First-principles data

At the ωB97M-V//ωB97X-D3(BJ) level, the reaction AlH(OH2)(g) + e⁻ → AlH⁻(g) + H2O(g) (remark: not checked against measurements; a structure keeps a stray imaginary mode) shows a thermochemical threshold at 0 K of 0.31 eV.
According to r²SCAN-D4//ωB97X-D3(BJ), the electron-attachment-induced fragmentation of vapor-phase RuF3(OH) into RuF2(OH)⁻ and neutral F (remark: not checked against measurements; a ground state's spin is unsure) has a thermochemical threshold at 0 K of 1.80 eV.